Nd3MnGaS7 (P6_3, No. 173), at 600 K
functional: r²SCAN
frequency at which the normalised accumulated lattice thermal conductivity for 100 nm crystallites reaches 50%: 38 cm^-1
frequency at which the normalised accumulated lattice thermal conductivity for 100 nm crystallites reaches 90%: 98 cm^-1

scheelite-type strontium chromate
functional: r²SCAN
mean on-site force constant Φii of Sr: 93 N/m
mean on-site force constant Φii of Cr: 991 N/m
mean on-site force constant Φii of O: 261 N/m